First-principles data

| formula | space group | theory | remark | result | measured |
|---|---|---|---|---|---|
| Ce2Ni3Si5 | #72 | r2SCAN meta-GGA | - | elastic constant (C11) 225 GPa; elastic constant (C12) 89.4 GPa; elastic constant (C13) 89.9 GPa; elastic constant (C22) 214 GPa; elastic constant (C23) 73.7 GPa; elastic constant (C33) 206 GPa | - |
| V3C | #63 | r2SCAN meta-GGA | - | field gradient Vzz (C) 1.09 ×10²¹ V/m²; field gradient's asymmetry (C) 0.02 | - |
| Ca2HoTaO6 | P21/c | r2SCAN shifted to the HSE06 gap | 4f levels left out | onset of direct absorption at 1 per μm 5.86 eV; calculated onset above band gap 0.16 eV; onset of direct absorption at 10 per μm 6.02 eV; direct absorption at 589 nm 0.00 per μm; efficiency of an ideal solar cell 0.5 μm thick by direct absorption 0.0 % | - |
| Y3Ru3Ga8 | #71 | r2SCAN meta-GGA | - | interband ε2 (0.5 eV) 76; interband ε2 (0.75 eV) 53; interband ε2 (1 eV) 39; interband ε2 (1.25 eV) 24; interband ε2 (1.5 eV) 24; interband ε2 (2 eV) 18 | - |
| SrPt2Zn2 | #139 | r2SCAN meta-GGA | - | reflectance (450 nm) 53 %; reflectance (550 nm) 50 %; reflectance (633 nm) 49 %; reflectance (650 nm) 48 % | - |
| Sc4CoNi2Zn | #166 | r2SCAN meta-GGA | metallic, and in good metals electrons carry most of the heat | bulk over shear modulus 1.85; longitudinal sound speed 5.65 km/s; transverse sound speed 3.16 km/s; mean sound speed 3.52 km/s; Debye temperature 413 K; minimum lattice thermal conductivity 1.0 W/(m K) | - |
| Tl4BiF7 | C2/m | r2SCAN+rVV10 shifted to the HSE06 gap | - | onset of direct absorption at 1 per μm 3.97 eV; calculated onset above band gap 0.22 eV; onset of direct absorption at 10 per μm 4.20 eV; direct absorption at 589 nm 0.00 per μm; efficiency of an ideal solar cell 0.5 μm thick by direct absorption 0.0 % | - |
| Rb3SrHg2Cl9 | #164 | r2SCAN+rVV10 | - | electrons per atom (filled shells, Rb 4p) 6.0; band centre from the valence band top (filled shells, Rb 4p) -9.44 eV; electrons per atom (filled shells, Hg 5d) 10; band centre from the valence band top (filled shells, Hg 5d) -5.38 eV; electrons per atom (filled shells, Cl 3p) 5.7; band centre from the valence band top (filled shells, Cl 3p) -1.59 eV | - |
| RbAgH2 | #122 | r2SCAN meta-GGA | - | electron mass (in the ab plane) 0.43 m_e; electron mass (along c) 0.39 m_e | - |
| Sr2Pt3Ga4Sn | #115 | r2SCAN meta-GGA | - | wavelength (dip in reflectance) 720 nm; reflectance (dip in reflectance) 57 % | - |
| CsCuScF6 | #74 | r2SCAN shifted to the HSE06 gap | - | refractive index at long wavelengths 1.46; electronic permittivity 2.13; refractive index at 589 nm 1.47; birefringence at long wavelengths 0.057; birefringence at 589 nm 0.061; Abbe number 78 | - |
| La2Pt6AlSi | #59 | r2SCAN meta-GGA | - | volume 19.9 Å³/atom | - |
| BaBiMgF7 | #14 | r2SCAN shifted to the HSE06 gap with spin–orbit coupling | - | refractive index at long wavelengths 1.63; electronic permittivity 2.65; refractive index at 589 nm 1.65; birefringence at long wavelengths 0.024; birefringence at 589 nm 0.025; Abbe number 45 | - |
| Sc8Rh2Al | Imm2 | r2SCAN meta-GGA | - | interband ε2 (0.5 eV) 49; interband ε2 (0.75 eV) 41; interband ε2 (1 eV) 34; interband ε2 (1.25 eV) 30; interband ε2 (1.5 eV) 26; interband ε2 (2 eV) 17 | - |
| CsZnUSe3 | #63 | HSE06 hybrid DFT | - | calculated least direct gap 1.34 eV | - |
| Li2EuGeO2S2 | #5 | r2SCAN shifted to the HSE06 gap | - | refractive index at long wavelengths 2.01; electronic permittivity 4.06; refractive index at 589 nm 2.10; birefringence at long wavelengths 0.078; birefringence at 589 nm 0.079; Abbe number 12 | - |
| Na2SrHgSb2 | #26 | r2SCAN+rVV10 | - | calculated least direct gap 0.11 eV; calculated band gap with spin-orbit coupling 0.00 eV | - |
| CoS2 | #205 | r2SCAN meta-GGA | - | bulk modulus 116 GPa | bulk modulus 118.3 GPa (cattierite, single crystal, linear P-V fit to 3.6 GPa, static compression) |
| Sc2Pt3AuSi4 | #115 | r2SCAN meta-GGA | - | plasma frequency 5.03 eV; rms Fermi velocity 6.71 ×10⁵ m/s; resistivity times mean free path 13.4 ×10⁻¹⁶ Ω m²; lowest plasma frequency 4.09 eV; highest plasma frequency 5.44 eV; resistivity times mean free path along best axis 11.5 ×10⁻¹⁶ Ω m² | - |
| MnFe3Sn2(PO4)6 | #146 | r2SCAN+U | - | elastic constant (C15) -5.8 GPa | - |
| BiCmBr6 | C2 | r2SCAN+rVV10 | - | volume 35.7 Å³/atom | - |
| Na3BiPu2Te6 | C2/m | r2SCAN+rVV10 shifted to the HSE06 gap | - | calculated onset above band gap 0.31 eV; onset of direct absorption at 10 per μm 3.17 eV; direct absorption at 589 nm 0.65 per μm; efficiency of an ideal solar cell 0.5 μm thick by direct absorption 16.9 % | - |
| ZrFe4Sn | F-43m | r2SCAN meta-GGA | - | sizes of spin moments (with spin-orbit coupling, Zr) 0.65 μB; sizes of spin moments (with spin-orbit coupling, Fe) 2.78 μB; net spin moment (with spin-orbit coupling) 9.71 μB per formula unit | - |
| Cs2RbLuCl6 | #225 | HSE06 hybrid DFT | - | calculated band gap 6.46 eV | - |
| BaNiRhSn2 | #119 | r2SCAN meta-GGA | - | states at the Fermi level per eV per atom of its element (Ba 5d) 0.41; states at the Fermi level per eV per atom of its element (Ni 3d) 0.74; states at the Fermi level per eV per atom of its element (Rh 4d) 0.87; states at the Fermi level per eV per atom of its element (Sn 5s) 0.055; states at the Fermi level per eV per atom of its element (Sn 5p) 0.56 | - |
| BaLa5S6 | #12 | r2SCAN+rVV10 | - | plasma frequency 4.57 eV; rms Fermi velocity 6.54 ×10⁵ m/s; resistivity times mean free path 16.0 ×10⁻¹⁶ Ω m²; lowest plasma frequency 4.42 eV; highest plasma frequency 4.77 eV; resistivity times mean free path along best axis 14.7 ×10⁻¹⁶ Ω m² | - |
| Sr4CaTa3O12 | #229 | r2SCAN meta-GGA | - | interband ε2 (3 eV) 0.01; interband ε2 (5 eV) 1.7 | - |
| Rh2ZnAl | #51 | r2SCAN meta-GGA | - | electrons per atom (filled shells, Rh 4d) 8.6; band centre from the Fermi level (filled shells, Rh 4d) -2.50 eV; electrons per atom (filled shells, Zn 3d) 10; band centre from the Fermi level (filled shells, Zn 3d) -6.93 eV; electrons per atom (filled shells, Al 3p) 2.1; band centre from the Fermi level (filled shells, Al 3p) -4.09 eV | - |
| Rb3FeS3 | #14 | r2SCAN meta-GGA | - | Curie Weiss temperature -630 K | - |
| VMnFe14 | #65 | r2SCAN meta-GGA | - | formation energy -0.01 eV/atom | - |
| ScTaAl2 | #123 | r2SCAN meta-GGA | - | interband ε2 (3 eV) 15; interband ε2 (5 eV) 7.4 | - |
| Cs4CaNi3F12 | #166 | HSE06 hybrid DFT | - | calculated band gap 6.34 eV | - |